Simulation summary

BiGaIr2S6 in P21/m, N_S, 2e site at (0.05, 0.25, 0.8), most favorable growth conditions for the defect / r2SCAN with HSE06 band edges / formation energy (EF = Eg/2): 2.40 eV
aluminum vanadate in I-4, N_O / r2SCAN with HSE06 band edges / emission linewidth at 300 K for hole capture by the -1 charge state: 0.73 eV
Ti5Al2C3 MAX phase (0001), outermost layer Ti, subsurface C and, on the other side, outermost layer Al, subsurface Ti and C / DFT (r2SCAN) / avg. surface energy γs: 2.17 J/m² / tensile surface stress averaged over both faces and all in-plane directions: 1.9 N/m
C18H12Lu2O14 (110) in P-1, outermost layer a half layer of H2O2, subsurface H, a half layer of H2O2 and 2 C, from the bulk band edges / r2SCAN+rVV10 / ionization potential: 6.99 eV
Bi2MgS4 in R-3m / hybrid DFT (HSE06) / computed monolayer energy gap: 2.11 eV
Nb2Te in P4/nmm, (001) surface, ending in Te over Nb / r2SCAN+rVV10 / surface relaxation Δz of the outer Te atoms (relative to the slab center, outward positive): 0.01 Å
LaAsO3 (11-1) in P21/m, outermost layer O, subsurface AsO / DFT (r2SCAN) / surface relaxation Δz of the outer O atoms (relative to the slab center, outward positive): -0.12 Å
2H ε-gallium selenide, Br_Se, Wyckoff site 2g, x = 0, y = 0, z = 0.35 / r2SCAN+rVV10 with HSE06 band edges / trap level Et − Ev (+/0): 1.18 eV / trap depth Ec − Et (+/0): 0.66 eV / trap level Et − Ev (0/-): 1.29 eV / trap depth Ec − Et (0/-): 0.55 eV
chalcopyrite-type zinc silicon phosphide / DFT (r2SCAN) / E_hull: 0.0 meV/atom / crystal binding energy relative to isolated atoms: 3.63 eV per atom / ρ_calc: 3.41 g/cm3 [lab value: density 3.39 g/cm³ (X-ray)]
Y0.75Zr0.25IrSi in Pnma, random substitutional alloy / DFT (r2SCAN) / formation enthalpy: -1.14 eV per atom
BiAl0.625Fe0.375O3 in R3c, random substitutional alloy / r2SCAN+U / mixing energy: 13.6 meV/atom / ΔH_mix/[x(1 − x)]: 0.289 eV per shared site / ρ_calc: 8.37 g/cm3 / relative excess volume V^E/V_Vegard: 0.5 %
MoS2, Na migration by the interstitial mechanism, bulk 2H, charge +1 / RPA+ on HSE06's orbitals (remark: r2SCAN's barrier changed by -0.16 eV from the smaller supercell to the larger, so it may not be converged in the cell's size; The program warned of gap_may_close; this method missed its lab check) / migration energy within the (0 0 1) plane: 1.16 eV
Bi10Mo3O24 in C2, neutral V_O, 4c position, (x, y, z) = (0.18, 0.57, 0.64), oxygen-rich environment / DFT (r2SCAN) / formation energy E_f: 3.37 eV
K2SnS6O21 in P-3, V_O, Wyckoff site 6g, x = 0.18, y = 0.75, z = 0.47 / hybrid DFT (HSE06) (remark: further charges may be stable) / trap level Et − Ev (+/0): 0.86 eV / trap depth Ec − Et (+/0): 4.90 eV
TiAu2 (110) in I4/mmm, outermost layer TiAu2, subsurface TiAu2 / DFT (r2SCAN) / surface relaxation Δz of the outer Au atoms (relative to the slab center, outward positive): 0.07 Å / surface relaxation Δz of the outer Ti atoms (relative to the slab center, outward positive): -0.10 Å
Ag2GaAlSe4 (101) in I-4, outermost layer Ag, subsurface Se, Ag, Se and Ga, from the bulk band edges / hybrid DFT (HSE06) / ionization potential: 5.91 eV